First-principles data

isolated slab with 8 metal-atom layers built from bulk P42/nmc HfO2 in the (112) orientation, hkl in the 3.6 × 3.6 × 5.2 Å cell setting, 3 NH3/36 Å² adsorbed on each face | one-shot HSE06 on r²SCAN+rVV10 orbitals and geometries (remark: not checked against measurements; the film left that phase as it relaxed, and what it became depends on the search) | excess energy per surface area (mean of both faces, relative to the crystal and free NH3 at 0 K): 0.058 J/m² | energy relative to the bulk monoclinic (P21/c) phase and free NH3 at 0 K: 171.9 meV per cation | energy change from the bare film (per NH3 taken up, negative if favorable): -1.237 eV
polar o-phase (Pca21) Hf0.5Zr0.5O2 (111) film with 5 layers of metal ions and vacuum on both sides, polar axis along c, alternating Hf and Zr planes, 2 H2O adsorbed per 45 Å² surface cell on each side | one-shot HSE06 on r²SCAN+rVV10 orbitals and geometries (remark: not checked against measurements; includes the effect of the field from its faces' net charge) | excess energy per surface area (mean of both faces, relative to the crystal and free H2O at 0 K): 0.433 J/m² | energy relative to the bulk monoclinic (P21/c) phase and free H2O at 0 K: 188.9 meV per cation
a free-standing (111) film of 5 cation layers cut from polar orthorhombic (Pca21) ZrO2, polar axis c, with 4 × (O added as a peroxide) on each face per 46 Å² cell | r²SCAN on r²SCAN+rVV10 geometries (remark: not checked against measurements; includes the effect of the field from its faces' net charge) | excess energy per surface area (mean of both faces, relative to the crystal and free O2 at 0 K): 2.081 J/m² | energy relative to the bulk monoclinic (P21/c) phase and free O2 at 0 K: 644.3 meV per cation | energy change from the bare film (per O added as a peroxide, taking up O2, negative if favorable): 0.523 eV